First-principles data

[r²SCAN+rVV10] (0001) face of beta-Si3N4 carrying 6.0 NH2 and 6.0 NH groups per square nanometer, etch step (*N)SiF3 + CHF3(g) → *N(CHF2) + SiF4(g) (CHF3 breaking the last Si-N back bond; once the site has reacted with 2 HF), in-plane cell area of 1.50 nm²: N–C distance of the newly created bond at the product geometry = 1.39 Å